First-principles data

tetragonal WO3 in P4/ncc, (101) surface, 6.6 Å film | DFT (LDA) | ionisation energy: 8.68 eV
MgZnO2 in Pmma, (100) surface, 19.1 Å film | r2SCAN+D4 | ionisation energy: 5.28 eV
Pb3TeO4I2 in Amm2, (010)-oriented surface, 8.6 Å thick film | DFT-HSE06 | ionisation energy: 6.50 eV
Sn3Ge2Si in Cm, (010) surface, 8.6 Å film, hydrogen-capped | DFT-HSE06 (remark: doubtful: this k-mesh is coarse for a metal) | ionisation energy: 4.94 eV
BaCaSn in Pnma, (001)-oriented surface, 9.6 Å thick film | DFT-r2SCAN | ionisation energy: 2.38 eV
ordered AlP0.4As0.6 in C2, (100)-oriented surface, 13.3 Å thick film | DFT-r2SCAN | ionisation energy: 5.13 eV
BaZnO2 in Pna21, (100) surface, 6.3 Å film | DFT-PBEsol | ionisation energy: 3.28 eV
In2GeSTe2 in I4mm, (100)-oriented surface, 8.4 Å thick film | MS0 | ionisation energy: 4.51 eV